Task: estimate the r²SCAN+U result for triclinic barium iron oxide Ba2Fe3O8 in No. 2.
Answer: electron density of states mass 7.1 m_e, effective density of conduction states at 300 K 4.7e+20 per cm³, distance to the next conduction band of its spin 0.01 eV, hole mass 3.5 m_e, hole density of states mass 5.5 m_e and effective density of valence states at 300 K 3.2e+20 per cm³

Q: What does r²SCAN+rVV10 give for rhombohedral lanthanum rhenium chloride La7ReCl12 in No. 148?
A: The electron density of states mass is 6.8 m_e, the effective density of conduction states at 300 K is 4.4e+20 per cm³, the distance to the next conduction band of its spin is 0.04 eV, the hole mass is 3.8 m_e, the hole density of states mass is 5.1 m_e and the effective density of valence states at 300 K is 2.9e+20 per cm³.

Q: What does r²SCAN+rVV10 give for hexagonal barium phosphide Ba5P3 in No. 193?
A: The electron density of states mass is 1.6 m_e, the effective density of conduction states at 300 K is 5e+19 per cm³, the distance to the next conduction band of its spin is 0.02 eV, the hole mass is 2.4 m_e, the hole density of states mass is 5.8 m_e and the effective density of valence states at 300 K is 3.5e+20 per cm³.

Task: estimate the r²SCAN+U result for triclinic barium lanthanum titanium oxide BaLa3Ti4O12 in No. 1.
Answer: electron density of states mass 1.9 m_e, effective density of conduction states at 300 K 6.4e+19 per cm³, distance to the conduction bottom of the other spin 0.06 eV, hole mass 4.0 m_e and hole density of states mass 2.9 m_e

Q: What does r²SCAN+rVV10 give for monoclinic lead uranium chloride Pb2UCl8 in No. 12?
A: The electron density of states mass is 10 m_e, the effective density of conduction states at 300 K is 8.1e+20 per cm³, the distance to the next conduction band of its spin is 0.00 eV, the distance to the conduction bottom of the other spin is 0.73 eV, the hole mass is 42 m_e and the hole density of states mass is 11 m_e.

Q: What does r²SCAN+U give for Ca2CoRuO6 in P-1?
A: The electron density of states mass is 3.4 m_e, the effective density of conduction states at 300 K is 1.6e+20 per cm³, the distance to the next conduction band of its spin is 0.04 eV, the hole mass is 4.9 m_e, the hole density of states mass is 6.9 m_e and the effective density of valence states at 300 K is 4.5e+20 per cm³.

Task: estimate the DFT (r2SCAN) result for monoclinic Ba6Ge2N in No. 14.
Answer: electron density of states mass 1.5 m_e, effective density of conduction states at 300 K 4.8e+19 per cm³, distance to the next conduction band of its spin 0.06 eV, hole mass 1.6 m_e, hole density of states mass 3.3 m_e and effective density of valence states at 300 K 1.5e+20 per cm³

Q: What does r²SCAN+U+rVV10 give for monoclinic MoS2Cl3 in No. 14?
A: The electron density of states mass is 2.4 m_e, the effective density of conduction states at 300 K is 9.3e+19 per cm³, the distance to the next conduction band of its spin is 0.04 eV, the hole mass is 3.3 m_e, the hole density of states mass is 7.0 m_e and the effective density of valence states at 300 K is 4.6e+20 per cm³.

Task: estimate the DFT (r2SCAN) result for BaBi(PO4)2 in P-3.
Answer: electron density of states mass 3.3 m_e, effective density of conduction states at 300 K 1.5e+20 per cm³, hole mass 26 m_e, hole density of states mass 22 m_e, effective density of valence states at 300 K 2.5e+21 per cm³ and distance to the next valence band of its spin 0.58 eV

Task: estimate the r²SCAN+rVV10 result for KRuCl4 in P-1.
Answer: electron density of states mass 7.1 m_e, effective density of conduction states at 300 K 4.7e+20 per cm³, distance to the next conduction band of its spin 0.01 eV, hole mass 13 m_e, hole density of states mass 9.4 m_e and effective density of valence states at 300 K 7.2e+20 per cm³

Task: estimate the DFT (r2SCAN) result for rhombohedral CaBi(BO3)2 in No. 148.
Answer: electron density of states mass 2.8 m_e, effective density of conduction states at 300 K 1.2e+20 per cm³, hole mass 7.3 m_e, hole density of states mass 20 m_e, effective density of valence states at 300 K 2.2e+21 per cm³ and distance to the next valence band of its spin 0.86 eV

Q: What does DFT (r2SCAN) give for triclinic calcium silver fluoride CaAg6F12 in No. 2?
A: The electron density of states mass is 12 m_e, the effective density of conduction states at 300 K is 1e+21 per cm³, the distance to the next conduction band of its spin is 0.05 eV, the hole mass is 11 m_e, the hole density of states mass is 12 m_e and the effective density of valence states at 300 K is 9.9e+20 per cm³.